Hf2TiTaN4 (space group P2/m) | PBEsol | density of states within about 0.2 eV of the Fermi energy: 0.386 states/eV per atom
Cd₃Zr (space group Pm3̄m) | r2SCAN | density of states within about 0.2 eV of the Fermi energy: 0.762 states/eV per atom | ⟨v_F⟩: 4.197 10⁵ m/s
cadmium tin arsenide (space group R3̄m) | r2SCAN | density of states within about 0.2 eV of the Fermi energy: 0.534 states/eV per atom | ⟨v_F⟩: 7.299 10⁵ m/s | Hill-averaged shear modulus G_H: 29.92 GPa | VRH Young's modulus: 78.83 GPa | relative energy vs. the I4̄2d polymorph: 172.0 meV per atom | Poisson's ratio (Hill): 0.317; vs experimental value: CdSnAs2 (I-42d): Young's modulus = 75.3 GPa
MoTe₄Ti (space group P6̄m2) | PBE | density of states within about 0.2 eV of the Fermi energy: 0.316 states/eV per atom